First-principles data

compound; space group; theory; V/N [Å^3/atom]
monoclinic MgZnO2; C2/m; rigid-ion Morse (force field); 9.3